First-principles data

LAK on r2SCAN geometries gives an In atom (neighbours O at 2.03, 2.09, 2.13 and 2.24 Å; nearest metal In at 2.90 Å; 2.02 Å from the defect) at an O vacancy holding one H (charge 0; as H on metal; the missing O was bonded to 2 In and 1 Ga; nearest metals In at 2.0 Å, In at 2.1 Å, In at 3.4 Å, In at 3.5 Å and In at 3.7 Å) in amorphous In-Ga oxide (In:Ga = 3:1) (remark: a learned potential made the glass; this form is never the stable one in HSE06) an atomic s spin population ρs in the PAW sphere of 0.050 electrons, an on-site p spin magnetisation within the PAW radius of 0.058 electrons and a nd↑ − nd↓ in the atom's PAW sphere of 0.012 electrons.
LAK on r2SCAN geometries gives a Ga atom (neighbours O at 1.82, 1.90 and 1.93 Å; H at 2.03 Å; nearest metal Ga at 2.87 Å; 1.67 Å from the defect) at an O vacancy holding one H (charge 0; as H on metal; the missing O was bonded to 3 Ga; nearest metals Ga at 1.3 Å, Ga at 1.7 Å, Ga at 2.8 Å, Ga at 3.3 Å and Ga at 3.5 Å) in amorphous Ga-Zn-O with Ga:Zn = 5:1 (remark: a learned potential made the glass; this form is never the stable one in HSE06) an atomic s spin population ρs in the PAW sphere of 0.031 electrons, an on-site p spin magnetisation within the PAW radius of 0.040 electrons and a nd↑ − nd↓ in the atom's PAW sphere of 0.011 electrons.
HSE06 on r2SCAN geometries gives a Ga atom (neighbours O at 1.86, 1.91, 1.92, 1.92 and 2.09 Å; nearest metal Ga at 2.85 Å; 3.89 Å from the defect) at an O vacancy (charge +1; the missing O was bonded to 3 Ga; nearest metals Ga at 1.6 Å, Ga at 2.8 Å, Ga at 2.9 Å, Ga at 3.2 Å and Ga at 3.3 Å) in amorphous Ga2O3 (remark: a learned potential made the glass; this form is never the stable one in HSE06) an atomic s spin population ρs in the PAW sphere of 0.001 electrons, an on-site p spin magnetisation within the PAW radius of 0.000 electrons and a nd↑ − nd↓ in the atom's PAW sphere of 0.000 electrons.
r2SCAN meta-GGA gives a Zn atom (neighbours O at 1.88, 1.88, 2.00 and 2.30 Å; H at 1.72 Å; nearest metal In at 3.16 Å; 1.72 Å from the defect) at interstitial H (charge 0; as H on metal; nearest metals Zn at 1.7 Å, In at 1.8 Å, Zn at 2.7 Å, Ga at 3.3 Å and In at 3.4 Å) in amorphous In-Ga-Zn oxide (In:Ga:Zn = 1:1:2) (remark: a learned potential made the glass; the structure isn't a minimum in HSE06; this form is never the stable one in HSE06) an atomic s spin population ρs in the PAW sphere of -0.008 electrons, an on-site p spin magnetisation within the PAW radius of -0.005 electrons and a nd↑ − nd↓ in the atom's PAW sphere of 0.087 electrons.
HSE06 on r2SCAN geometries gives an In atom (neighbours O at 2.05, 2.06 and 2.08 Å; nearest metal In at 3.19 Å; 1.56 Å from the defect) with the most spin in its sphere at an O vacancy holding one H (charge 0; as H on metal; the missing O was bonded to 3 In and 1 Ga; nearest metals In at 1.6 Å, Ga at 2.2 Å, In at 2.3 Å, In at 3.3 Å and Ga at 3.6 Å) in amorphous In-Ga-O with In:Ga = 1:1 (remark: a learned potential made the glass; this form is never the stable one in HSE06) an atomic s spin population ρs in the PAW sphere of 0.122 electrons, an on-site p spin magnetisation within the PAW radius of 0.093 electrons and a nd↑ − nd↓ in the atom's PAW sphere of 0.009 electrons.
LAK on r2SCAN geometries predicts that an In atom (neighbours O at 2.03, 2.06, 2.09 and 2.14 Å; nearest metal Zn at 3.19 Å; 5.13 Å from the defect) at an O vacancy (charge +1; the missing O was bonded to 4 Zn; nearest metals Zn at 1.9 Å, Zn at 2.0 Å, Zn at 2.3 Å, Zn at 2.5 Å and Zn at 2.6 Å) in amorphous InGaZnO_x (In/Ga/Zn molar ratio 1/3/6) (remark: a learned potential made the glass; it may ionize in a larger cell; this form is never the stable one in HSE06) has an atomic s spin population ρs in the PAW sphere of 0.005 electrons, an on-site p spin magnetisation within the PAW radius of 0.001 electrons and a nd↑ − nd↓ in the atom's PAW sphere of 0.000 electrons.
HSE06 on r2SCAN geometries predicts that an O atom (neighbours In at 2.07 Å (which has 4 O), Ga at 2.07 Å (5 O), Zn at 2.09 Å (4 O), Zn at 2.13 Å (3 O); 2.93 Å from the defect) at an O vacancy (charge +1; the missing O was bonded to 1 In and 2 Zn; nearest metals Zn at 1.7 Å, In at 2.2 Å, Zn at 2.3 Å, Zn at 3.7 Å and In at 4.0 Å) in low-density amorphous InGaZnO4 (5.24 g/cm³) (remark: a learned potential made the glass; this form is never the stable one in HSE06) has an atomic s spin population ρs in the PAW sphere of 0.003 electrons and an on-site p spin magnetisation within the PAW radius of 0.037 electrons.
HSE06 on r2SCAN geometries predicts that an In atom (neighbours O at 2.13, 2.16, 2.17, 2.17 and 2.26 Å; nearest metal Zn at 2.91 Å; 2.03 Å from the defect) at an O vacancy (charge +1; the missing O was bonded to 1 In and 2 Ga; nearest metals Ga at 1.8 Å, In at 2.0 Å, Ga at 2.2 Å, Zn at 3.4 Å and In at 3.6 Å) in amorphous InGaZnO_x (In/Ga/Zn molar ratio 2/1/1) (remark: a learned potential made the glass; this form is never the stable one in HSE06) has an atomic s spin population ρs in the PAW sphere of 0.031 electrons, an on-site p spin magnetisation within the PAW radius of 0.028 electrons and a nd↑ − nd↓ in the atom's PAW sphere of 0.011 electrons.